When a Br atom (bonded to Sn; one of 4 alike) of gaseous tin tetrabromide (SnBr4) (molecule in isolation) is calculated with r2SCAN on r2SCAN+rVV10 geometries, the Bader charge of Br (ground state) is -0.43 e and the Bader charge of Br (with the core hole, counting its charge) is 0.19 e.
We ran r2SCAN on r2SCAN+rVV10 geometries on a Br atom (bonded to Hf, and to Ti of the surface; one of 4 alike) of intact adsorbed HfBr4 on bare TiN(100) (coverage 0.86 per nm²) and found that its Bader charge of Br (ground state) is -0.65 e, its Bader charge of Br (with the core hole, counting its charge) is -0.03 e and its adsorbate's gain of Bader electrons with the core hole (which overstates the charge transfer) is 0.62.
When a Br atom (bonded to Ir of the surface; one of 2 alike) of reacted Br2 (split into 2 × Br (on Ir)) on (2×2) phase of fcc-site O on Ir(111) at 1/4 ML coverage (at a coverage of 0.98/nm²) is calculated with r2SCAN on r2SCAN+rVV10 geometries (remark: other products may be lower), the Bader charge of Br (ground state) is -0.26 e, the Bader charge of Br (with the core hole, counting its charge) is 0.12 e and the adsorbate's gain of Bader electrons with the core hole (which overstates the charge transfer) is 0.66.
We ran r2SCAN on r2SCAN+rVV10 geometries on a Br atom (no bond to the surface; accepting 4 H bonds from N) of reacted HBr (split into Br (with no bond to the surface) and H (on N)) on β-Si₃N₄(0001) surface with 6.0 NH₂ and 6.0 NH groups per nm² (at a coverage of 0.67/nm²) (remark: other products may be lower) and found that its Bader charge of Br (ground state) is -0.78 e, its Bader charge of Br (with the core hole, counting its charge) is 0.05 e and its adsorbate's gain of Bader electrons with the core hole (which overstates the charge transfer) is 0.17.
When a Br atom (bonded to 3 Cu of the surface; one of 2 alike) of reacted GeBr4 (split into Br2Ge (on Cu) and 2 × Br (on Cu)) on adsorbate-free Cu (111) facet (at a coverage of 1.14/nm²) is calculated with r2SCAN on r2SCAN+rVV10 geometries (remark: other products may be lower), the Bader charge of Br (ground state) is -0.45 e, the Bader charge of Br (with the core hole, counting its charge) is 0.03 e and the adsorbate's gain of Bader electrons with the core hole (which overstates the charge transfer) is 0.65.
When a Br atom (no bond to the surface; accepting 3 H bonds from O) of reacted HBr (split into Br (with no bond to the surface) and H (on O)) on hydroxylated α-Al2O3(0001), with 15.3 bridging OH per nm² (coverage 0.73 per nm²) is calculated with r2SCAN on r2SCAN+rVV10 geometries (remark: other products may be lower), the Bader charge of Br (ground state) is -0.73 e, the Bader charge of Br (with the core hole, counting its charge) is 0.08 e and the adsorbate's gain of Bader electrons with the core hole (which overstates the charge transfer) is 0.18.
We ran r2SCAN on r2SCAN+rVV10 geometries on a Br atom (bonded to Hf, and to Ru of the surface) of intact adsorbed HfBr4 on (0001) face of ruthenium with 25% of its hcp hollows filled by oxygen in a 2×2 superstructure (at a coverage of 0.99/nm²) (remark: partly dissociated, with a bond stretched by over 18%; a bond of the surface opens) and found that its Bader charge of Br (ground state) is -0.50 e, its Bader charge of Br (with the core hole, counting its charge) is 0.03 e and its adsorbate's gain of Bader electrons with the core hole (which overstates the charge transfer) is 0.60.
We ran r2SCAN on r2SCAN+rVV10 geometries on a Br atom (bonded to Si of the surface) of reacted TiBr4 (split into Br3Ti (on Si) and Br (on Si)) on clean Si(100)-p(2×2) with buckled dimers (at a coverage of 0.85/nm²) (remark: other products may be lower) and found that its Bader charge of Br (ground state) is -0.69 e, its Bader charge of Br (with the core hole, counting its charge) is 0.02 e and its adsorbate's gain of Bader electrons with the core hole (which overstates the charge transfer) is 0.18.
We ran r2SCAN on r2SCAN+rVV10 geometries on a Br atom (bonded to Hf of the surface; accepting an H bond from O) of reacted HfBr4 (split into Br3Hf (on Hf and O) and Br (on Hf)) on hydroxylated (1̄11) face of monoclinic-phase HfO₂ bearing 2.3 terminal and 2.3 bridging OH groups per square nanometer (at a coverage of 0.76/nm²) (remark: other products may be lower) and found that its Bader charge of Br (ground state) is -0.64 e, its Bader charge of Br (with the core hole, counting its charge) is 0.09 e and its adsorbate's gain of Bader electrons with the core hole (which overstates the charge transfer) is 0.21.
When a Br atom (bonded to 2 Ru of the surface) of reacted SiBr4 (split into BrSi (on Ru), 2 × Br (on Al and Ru) and Br (on Ru)) on bare RuAl(110) (coverage 1.00 per nm²) is calculated with r2SCAN on r2SCAN+rVV10 geometries (remark: other products may be lower), the Bader charge of Br (ground state) is -0.38 e, the Bader charge of Br (with the core hole, counting its charge) is 0.03 e and the adsorbate's gain of Bader electrons with the core hole (which overstates the charge transfer) is 0.71.